[r2SCAN ΔSCF] Ga-Zn-O in the amorphous phase (Ga:Zn at. ratio 1:2), Zn atom (with a share of the trapped electrons; neighbours O at 1.86 and 1.99 Å; nearest metal Ga at 2.37 Å; 1.39 Å from the defect) at an O vacancy (charge 0; the missing O was bonded to 1 Ga and 3 Zn; nearest metals Zn at 1.4 Å, Ga at 1.7 Å, Zn at 2.5 Å, Zn at 2.7 Å and Zn at 2.8 Å) (remark: not checked against measurements; a learned potential made the glass): Zn 2p core-level binding energy shift relative to the Zn average in the defect-free film = 0.18 eV
[PBEsol on HSE06 geometries] β-Ga2O3 (space group C2/m, No. 12), Ca-Li pair (Ca_Ga–Li_i), charge +1, spin 1/2, on the Ga site with 6 O at a mean 2.00 Å, about C1 symmetry, nucleus: Ga with 6 O at 1.94 to 2.07 Å, 4.39 Å from the atom with the most spin: C_Q(⁶⁹Ga) = 10.8 MHz, Voronoi atomic spin population ρ = 0.000 electrons
[binary-encounter-Bethe (BEB) theory on G0W0 levels//ωB97X-D3(BJ)] gaseous Co(SiCl3)(CO)3, name: tricarbonyl(trichlorosilyl)cobalt (remark: not checked against measurements): total electron-impact ionization cross section at 10 eV = 0.231 Å², total electron-impact ionization cross section at 12 eV = 0.809 Å², total electron-impact ionization cross section at 15 eV = 2.84 Å², total electron-impact ionization cross section at 20 eV = 7.75 Å², total electron-impact ionization cross section at 30 eV = 15.6 Å², total electron-impact ionization cross section at 50 eV = 22.6 Å²
[DFT-r2SCAN] vanadium aluminum carbide (V2AlC) (space group P63/mmc, No. 194), MAX structure, stretched along [10-10] with every other stress component held at zero: length of the most stretched V–C bond at 0% tensile strain = 2.010 Å, length of the most stretched V–C bond at 1% tensile strain = 2.019 Å, length of the most stretched V–C bond at 2.5% tensile strain = 2.033 Å, length of the most stretched V–C bond at 5% tensile strain = 2.060 Å, length of the most stretched V–C bond at 7.5% tensile strain = 2.093 Å, length of the most stretched V–C bond at 10% tensile strain = 2.129 Å
[DD-r2SCAN] gallium nitride (GaN), Li-Zn pair (Li_Ga–Zn_Ga), spin magnetic moments of 2 and 1 μB in charge states -1 and -2, respectively (remark: the pair isn't bound at some charges; from an extrapolated curve; such barriers missed their lab check, and real ones can be far lower): classical barrier for electron capture at charge state -1 (configuration-coordinate diagram) = 0.72 eV, ΔE_b for e⁻ capture (Marcus), initial charge state -1 = 0.95 eV, classical barrier for hole capture at charge state -2 (configuration-coordinate diagram) = 0.23 eV, Marcus barrier height for hole trapping at the defect with charge -2 = 0.12 eV
[ωB97X-D3(BJ)] activated complex in the gas-phase protolytic reaction between MoF6 and PH3 that yields Mo(PH2)F5 and HF, reaction path with spin multiplicity 1: Mo-F distance (breaking bond) = 2.15 Å, Mo–F Mayer BO (bond being broken) = 0.50, H-P distance (breaking bond) = 1.60 Å, H–P Mayer BO (bond being broken) = 0.60, r(Mo–P) for the bond being formed = 2.52 Å, Mayer's bond order for the nascent molybdenum-phosphorus bond = 0.96
[r2SCAN+rVV10] alpha-cristobalite SiO2 (101) surface carrying 4.9 × 10¹⁴ single silanols/cm², band of the bend of OH bonded to Si (mixed with the motion of the slab's own bonds; one mode per cell) at the reacting site after the step O-SiMe3* + SiH2Cl2 → O-SiH2Cl* + SiMe3Cl (earlier: SiMe3(NMe2) binds at O-H and loses NMe2 as HNMe2), 1.6 nm² surface cell (remark: not checked against measurements; the product may have lower forms; less sure, as it couples to atoms that were held): IR intensity per cell from the dynamic dipole normal to the surface = 42 km/mol
[DFT-r2SCAN] Ga-Zn-O in the amorphous phase (Ga:Zn at. ratio 5:1), Ga atom (bonded to 4 O; 3.68 Å from the defect) at an O vacancy (charge 0; the missing O was bonded to 3 Ga; nearest metals Ga at 1.5 Å, Ga at 1.7 Å, Ga at 2.4 Å, Ga at 3.1 Å and Ga at 3.4 Å) (remark: not checked against measurements; a learned potential made the glass; with the core hole its sign may differ): initial-state ΔBE(Ga 1s) vs. the Ga mean in the defect-free film = 0.37 eV, change in the atom's initial-state Ga 1s binding energy on introducing the defect = 0.14 eV
[harmonic transition-state theory on RPBE//rev-vdW-DF2] loss of one Cl atom from adsorbed MoCl5 to the Mo(110) surface, leaving MoCl4* and Cl*, at a CO precoverage of 5.3 per nm², supercell area of 1.12 nm² (remark: any barrier to entering the layer is left out; may be too fast, as any rise to the separated fragments isn't counted): log10(s_r) at 300 °C, with s_r the reactive sticking coefficient without blocking by the layer = 0.0
[B3LYP-D4/C-PCM] TS2 (aqueous Al–N cleavage by HF2⁻, Al(OH)2(H2O)-NHAl(OH)2(H2O) cluster model of AlN), 3 further explicit waters, etchant at 1 mol/L, a path on which the metal first binds the new group; at this point: Al-F forms: magnitude of the imaginary frequency ν‡ = 107 1/cm
[harmonic transition-state theory on rev-vdW-DF2] reaction Ni(tmeda)(C2H4)Cl* → Ni(tmeda)Cl* + C2H4* on Al-terminated NiAl(100), tmeda: tetramethylethylenediamine (remark: this method missed its lab check on barriers; an earlier saddle may be higher; further bonds break past the saddle): log10 of the site-normalized backward rate constant in s⁻¹ at unit coverages, 300 °C = -3.8
[rev-vdW-DF2] the reaction Mo(NH3)(CO)6* → Mo(CO)6* + NH3* on Mo/N-terminated β-Mo2N(001) (remark: this method puts whole depositions too far uphill; the program warned about an electronic state): reaction energy at infinite separation of the adsorbed species = -1.93 eV
[LAK ΔSCF on r2SCAN geometries] non-crystalline InGaZnO4, O atom (of those within 4 Å) whose 1s level changes most at interstitial H (charge -1) (remark: not checked against measurements; a learned potential made the glass; without the cell's charged background, about 0.2 eV higher per unit of positive charge; some sites aren't minima in HSE06; some sites include a lasting rearrangement of the glass; most sites probably have a lower form): ΔE_B(O 1s) relative to the O average in the defect-free film (mean of 66 sites) = -0.32 eV, shift in O 1s core-electron binding energy (ΔCEBE) from the O average of the film without defects, minimum of 66 sites = -1.22 eV, maximum ΔE_B(O 1s) over 66 sites, referenced to the mean for O in the defect-free film = 0.84 eV, site-averaged oxygen 1s core-electron binding energy shift (ΔCEBE) for the 4 sites bonded to 2 gallium and 1 zinc atoms, relative to the oxygen mean in the defect-free film = -0.33 eV
[r2SCAN ΔSCF on r2SCAN+rVV10 geometries] bare monoclinic-phase HfO2 (001) substrate, surface Hf atom (bonded to 4 O, and to O and F of the adsorbate; 0.8 Å below the adsorbate-free surface's top heavy atom) beside intact adsorbed hexafluoroacetylacetone (enol), surface coverage 0.95 nm⁻² (remark: its lab check passed, but had no case like this; the surface is metastable, as it has a lower form; its calibration, in a metal, may not carry over; at best metastable, as a reacted form is lower; a bond of the surface opens; less sure for a transition metal in a compound): E_B(Hf 4f7/2) (adsorbate-free surface E_vac = 0, calibrated to one experimental line) = 22.43 eV
[RPBE//rev-vdW-DF2] the reaction Ru(Me-amd)2(CO)2* → Ru(CH3NC(CH3)NCH2)(Me-amd)(CO)2* + H* on Al-terminated RuAl(100) precovered with 22.3 Ru per nm², 1.61 nm² cell, Me-amd: N,N'-dimethylacetamidinate (remark: the search may have missed a lower arrangement of the layer; it binds differently on the clean surface): TS energy shift, covered minus clean surface, gas-referenced = -4.12 eV
[DFT-r2SCAN] amorphous In-Ga-Zn oxide (In:Ga:Zn = 1:2:1), O atom (bonded to 1 In and 2 Ga; 3.58 Å from the defect) at interstitial H (charge -1; as H on metal; nearest metals Ga at 1.6 Å, Ga at 2.7 Å, Zn at 2.7 Å, Zn at 3.0 Å and Zn at 3.3 Å) (remark: such values missed their lab check; a learned potential made the glass; usually not the lowest form at this charge): NQCC C_Q for ¹⁷O = 5.05 MHz, quadrupole asymmetry parameter η = 0.58
[DFT-HSE06] N_O centre near the interface of Al2O3-capped Al0.25Ga0.75N(0001), amorphous Al2O3 on Al0.25Ga0.75N(0001) (Ga face), interface no. 1, 2.8 Å from the interface into the Al2O3, site with 4 Al nearest neighbours (remark: one site in one model; a metastable level; this method missed its lab check; includes rebonding): vertical transition level relative to the valence band maximum of Al0.25Ga0.75N, q = 0 → -1 = 3.52 eV, reorganisation energy released in charge state -1 after vertical charge transition from 0 = 2.63 eV, 1D configuration coordinate offset ΔQ, charge states 0/-1 = 8.4 amu^½ Å
[optB86b-vdW on r2SCAN geometries] NbC (space group Fm-3m), Sb migration by the vacancy mechanism, on C's site, paired with a vacancy of C (remark: not checked against measurements): vacancy–solute binding energy, positive for attraction = -0.01 eV
[RPBE] H2 on the bare nickel (111) surface, coverage 1.20 per nm², reacted: split into 2 × H (on Ni), 1 H-H bond opened (remark: the same calculation in r2SCAN+rVV10 missed its lab check; other products may be lower): reactive chemisorption energy, gas-phase reference (negative = exothermic) = -0.76 eV
[r2SCAN+rVV10] single Mo adatom on one layer of pseudomorphic Pd on Cu(111) (remark: a lower site may have been missed; the adatom is metastable, as it's lower once it enters or rearranges the surface; the adatom is partly embedded, or the surface buckles under it; the added element's arrangement is assumed): z_ad − z_top(clean) at the lowest-energy site = 2.05 Å, Bader charge at the most stable site = 0.82 e, abs(μ_spin) on the adatom (Hirshfeld, lowest site) = 2.51 μ_B
[r2SCAN ΔSCF on r2SCAN+rVV10 geometries] hydroxylated m-ZrO2(-111) slab with 4.5 bridge-bonded OH per nm² of surface, O atom (bonded to C; one of 2 alike) of intact adsorbed tricarbonyl(1,3-cyclohexadiene)ruthenium, surface coverage 0.75 nm⁻² (remark: its lab check passed, but had no case like this): E_B(O 1s) (adsorbate-free surface E_vac = 0, calibrated to one experimental line) = 538.83 eV, ΔBE(O 1s) vs. the substrate peak = 4.17 eV, initial-state component of the O 1s binding energy shift with respect to the substrate line = 3.16 eV, final-state (screening) contribution to the O 1s binding energy shift from the substrate line = 1.01 eV
[DFT-r2SCAN] In-Zn-O in the amorphous phase (In:Zn at. ratio 1:3), O atom (bonded to 4 Zn; 2.52 Å from the defect) at interstitial H (charge -1; as a hydroxyl; nearest metals Zn at 2.2 Å, Zn at 2.4 Å, Zn at 2.5 Å, Zn at 2.5 Å and Zn at 2.6 Å) (remark: not checked against measurements; a learned potential made the glass; it may ionize in a larger cell; metals trap two of the electrons, and in HSE06 such forms are almost never as stable as charge +1; without the cell's charged background, about 0.2 eV higher per unit of positive charge; with the core hole its sign may differ): initial-state ΔBE(O 1s) vs. the O mean in the defect-free film = -0.37 eV, change in the atom's initial-state O 1s binding energy on introducing the defect = 0.00 eV
[DFT-r2SCAN] zirconium nitride (ZrN) (space group Fm-3m, No. 225), sulfur trapped by the zirconium vacancy, S adjacent to 1 N: S Bader charge = -0.21 e, volume of the S atom's Bader basin = 15.7 Å^3
[r2SCAN+rVV10] bare, unpassivated (0001) surface of the α polymorph of Al2O3, surface Al atom (bonded to 3 O, and to F of the adsorbate; 0.3 Å above the adsorbate-free surface's top heavy atom; one of 3 alike) beside the adsorbed product of the step WF5* → WF4* + F* (earlier: WF6 dissociates at its bond to F), surface coverage 0.73 nm⁻² (remark: the product may have lower forms): minimum Al–O bond length = 1.69 Å, distance from Al to its farthest bonded O neighbor = 1.84 Å, Al–F bond length to the adsorbate = 1.77 Å
[HSE06-D3(BJ)//r2SCAN+rVV10] amorphous Si2N2O with 1.7 NH2, 3.4 OH and 3.4 NH per nm², etch step (*N)(*O)2Si(NH2) + HF(g) + NH3(g) → (*N)(*O)SiF(NH2) + *OH + NH3(g) (HF breaking the Si-O back bond, with NH3 as the proton's relay), at the Si that starts bonded to O at 1.63, O at 1.64, N at 1.71 and N at 1.72 Å, whose 1.63 Å bond breaks, 1.18 nm² cell (remark: one patch of a glass that a learned potential made; one site of one small amorphous model; the surface is metastable, as it has a lower form): calculated energy gap E_g of the thin slab with its surface states prior to the reaction = 5.19 eV, slab valence band maximum (VBM) including surface states, relative to vacuum, before reaction = -6.25 eV, energy of the lowest unoccupied state of the initial slab, referenced to vacuum = -1.06 eV
[DFT-HSE06] oxygen vacancy near the Al2SiO5/GaN(0001) interface, 2.5 Å into amorphous Al2SiO5 from interface 2 (N face, (000-1), of GaN against Al2SiO5), site bonded to 1 Al + 1 Si (remark: one site in one model): total spin moment in charge state +1 = 1 μ_B, shortest Si-Al distance across the vacancy in charge state +1 = 2.88 Å, Hirshfeld spin on the main spin-bearing atom, Al, q = +1 = 0.29 μ_B
[PBEsol on r2SCAN geometries] rhodium silicide (RhSi) (space group Pnma, No. 62), Ni diffusing interstitially, lattice constants ordered as b < a < c (remark: not checked against measurements): energy barrier for migration parallel to [010] = 1.65 eV, migration energy for three-dimensional diffusion = 2.60 eV, dissolution energy of Ni at the rate-limiting saddle point (reference: bulk nickel) = 2.92 eV
[DFT-r2SCAN] Ir (space group Fm-3m, No. 225), decohesion at a (111) layer of tellurium atoms substituting for iridium, 1 Te per 4 primitive in-plane unit cells (planar density 3.91 × 10¹⁴ cm⁻²), electrically neutral cell, fracture plane between layers initially 2.22 Å apart (remark: this method missed its lab check): change in relaxed work of separation per Te atom (bulk-to-surface segregation energy, negative if embrittling) = -3.33 eV, relative shift of the relaxed separation work from the pure-crystal value = -41.4 %
[r2SCAN with half a core hole] amorphous Ga-Zn oxide (Ga:Zn = 1:1), O atom (neighbours Ga at 1.85 Å (which has 4 O), Ga at 1.88 Å (5 O), Zn at 1.95 Å (4 O)), defect-free, quenched sample 1, 1 eV broadening, energy scale calibrated to ZnO's measured peak (remark: not checked against measurements; a learned potential made the glass): oxygen K-edge photoabsorption cross section at peak 1 of 3 = 0.88 Mb, O K-edge XANES peak height (absolute cross section, 2nd of 3 peaks) = 1.41 Mb, oxygen K-edge X-ray absorption cross section at peak 3 of 3 = 1.04 Mb
[DFT-HSE06] magnesium zinc selenide (MgZnSe2) (space group P-4m2, No. 115), Rh atom occupying a Mg lattice site (Rh_Mg), chemically ordered alloy: minimum Rh–Se interatomic distance in charge state -1 = 2.50 Å, magnitude of the Rh displacement from its lattice site for defect charge -1 = 0.28 Å
[r2SCAN+rVV10] clean tantalum (110) surface, reaction B2H6 → H* + B2H5* (dissociative adsorption), 1.23 nm² supercell (remark: other bonds change too): zero-point energy correction to the reaction energy from the separated reactants to the product = -0.27 eV
[LAK on r2SCAN+rVV10 geometries] Br-doped 2H-MoS2 (P63/mmc) with 1.56% of S sites substituted (5.8×10²⁰ cm⁻³), bulk layered material, dopants in the neutral charge state, periodically repeated, pristine-host r2SCAN+rVV10 cell, Cs (m) point symmetry at the dopant site, without SOC (remark: not checked against measurements; another form is close in energy, and other methods may prefer it): separation of the K conduction valley above the conduction band edge in the pristine host = 0.038 eV, variation with doping of E_c,K − E_CBM = 0.031 eV